Calculated properties

compound & case & functional & remark & result \\
\hline
GeS$_{2}$ in the amorphous state & one CO2 molecule, at one supercell's bottleneck, with a closest O–S contact of 2.87 Å and its centre 1.87 Å from the nearest atom of the empty host & PBE0-D3(BJ) on r2SCAN+rVV10 geometries & not checked against measurements; a learned potential made the glass; a structure isn't fully relaxed & migration energy E$_{m}$ (deepest site to the peak of the lowest-barrier path across the glass) 0.67 eV \\
Si adatom on the C49-type TiSi$_{2}$(110) surface terminated by Si atoms & surface reconstructed within the as-cleaved cell, lowest-energy structure found & DFT (PBEsol) & not checked against measurements; its lowest form is Si vacancy plus 2 × Si adatom; may depend on the cell's size; may include the magnetism of the slab's underside; this form of the face wouldn't be stable in equilibrium & E$_{form}$^eff (T = 300 °C, vs. bulk crystal at exact stoichiometry) -0.08 eV \\